Calculated properties

PBEsol on r2SCAN+rVV10 geometries gives a shorted capacitor of wurtzite Al0.67Sc0.33N (0001) on Pt(111) and under Al(111) (8 cation planes thick, ordered alloy with zigzag chains of the rarer cation, fcc Pt and fcc Al strained to fit the film, abrupt single-domain model, polarized toward the top interface) (remark: the same calculation in HSE06 missed its lab check) a Φn (P pointing away from the interface) of 1.43 eV, an electron Schottky barrier height with polarization pointing toward the interface of 0.74 eV, a p-type Schottky barrier with polarisation pointing away from the interface of 1.19 eV and a hole Schottky barrier height with polarization pointing toward the interface of 1.88 eV.
PBEsol with a finer k-mesh on r2SCAN+rVV10 geometries predicts that a shorted capacitor of polar (Pca21) Hf0.5Zr0.5O2 (001) between LaO-ended LaNiO3(001) electrodes (8 cation planes thick, ordered alloy, cubic perovskite LaNiO3 strained to fit the film, abrupt single-domain model, polarization counted from cubic fluorite) (remark: the same calculation in HSE06 missed its lab check; the electrode is strained by up to 6.2%; an electrode reconstructed) has a Φn (P pointing away from the interface) of 2.69 eV, an electron Schottky barrier height with polarization pointing toward the interface of 2.39 eV, a p-type Schottky barrier with polarisation pointing away from the interface of 1.32 eV and a hole Schottky barrier height with polarization pointing toward the interface of 1.62 eV.
PBEsol with a finer k-mesh on r2SCAN+rVV10 geometries gives a tetragonal BaTiO3(001) thin film (space group P4mm) with palladium (001) top and bottom electrodes shorted together (17 cation planes thick, ending in BaO, fcc Pd strained to fit the film, abrupt single-domain model) (remark: the same calculation in HSE06 missed its lab check) a Φn (P pointing away from the interface) of 1.03 eV, an electron Schottky barrier height with polarization pointing toward the interface of 0.77 eV, a p-type Schottky barrier with polarisation pointing away from the interface of 0.79 eV and a hole Schottky barrier height with polarization pointing toward the interface of 1.05 eV.
r2SCAN+rVV10 predicts that a wurtzite AlN(0001) film sandwiched between two Pt(111) electrodes under short-circuit boundary conditions (idealized single-domain stack with sharp interfaces, film of 6 cation planes, its in-plane lattice imposed on cubic close-packed Pt) (remark: the same calculation in HSE06 missed its lab check; the film is so thin that its interfaces distort its middle; an electrode reconstructed) has a Φn (P pointing away from the interface) of 3.49 eV, an electron Schottky barrier height with polarization pointing toward the interface of 3.52 eV, a p-type Schottky barrier with polarisation pointing away from the interface of 1.43 eV and a hole Schottky barrier height with polarization pointing toward the interface of 1.41 eV.
HSE06 band edges on the r2SCAN+rVV10 line-up gives a shorted capacitor of wurtzite Al0.67Sc0.33N (0001) between V(001) electrodes (8 cation planes thick, ordered alloy with zigzag chains of the rarer cation, bcc V strained to fit the film, single domain) (remark: this method missed its lab check; the electrode is strained by up to 5.4%; an interface reacted; a band edge is near the Fermi level in r2SCAN+rVV10, so carriers may spill into the film) a Φn (P pointing away from the interface) of 1.37 eV, an electron Schottky barrier height with polarization pointing toward the interface of 0.55 eV, a p-type Schottky barrier with polarisation pointing away from the interface of 2.65 eV and a hole Schottky barrier height with polarization pointing toward the interface of 3.47 eV.
RPBE on r2SCAN+rVV10 geometries predicts that a shorted Hf0.5Zr0.5O2 FeCAP (Pca21 phase, (001) orientation) with TaN(110) on both sides (thickness: 8 cation planes, alloy: ordered, electrodes: TaN (B1) strained to the film, model: abrupt single-domain, P reference: cubic fluorite) (remark: the same calculation in HSE06 missed its lab check) has a Φn (P pointing away from the interface) of 1.48 eV, an electron Schottky barrier height with polarization pointing toward the interface of 0.88 eV, a p-type Schottky barrier with polarisation pointing away from the interface of 2.66 eV and a hole Schottky barrier height with polarization pointing toward the interface of 3.26 eV.
PBEsol with a finer k-mesh on r2SCAN+rVV10 geometries gives a wurtzite Al0.67Sc0.33N(0001) film sandwiched between two Al(111) electrodes under short-circuit boundary conditions (8 cation planes thick, ordered alloy with zigzag chains of the rarer cation, fcc Al strained to fit the film, abrupt single-domain model, with 1/3 N removed and 1/3 O added for each outermost cation at its top interface, polarized toward the top interface) (remark: the same calculation in HSE06 missed its lab check; an electrode reconstructed; a band edge may be pinned at the Fermi level) a Φn (P pointing away from the interface) of 0.67 eV, an electron Schottky barrier height with polarization pointing toward the interface of 0.24 eV, a p-type Schottky barrier with polarisation pointing away from the interface of 2.07 eV and a hole Schottky barrier height with polarization pointing toward the interface of 2.49 eV.
PBEsol with a finer k-mesh on r2SCAN+rVV10 geometries gives a shorted capacitor of wurtzite Al0.67Sc0.33N (0001) between SrO-ended SrNbO3(001) electrodes (8 cation planes thick, ordered alloy with zigzag chains of the rarer cation, cubic perovskite SrNbO3 strained to fit the film, abrupt single-domain model) (remark: the same calculation in HSE06 missed its lab check; an electrode reconstructed; carriers spilled into the film in r2SCAN+rVV10, so barriers and fields reflect a pinned band edge, not the interface) a Φn (P pointing away from the interface) of 1.16 eV, an electron Schottky barrier height with polarization pointing toward the interface of -0.96 eV, a p-type Schottky barrier with polarisation pointing away from the interface of 0.77 eV and a hole Schottky barrier height with polarization pointing toward the interface of 2.88 eV.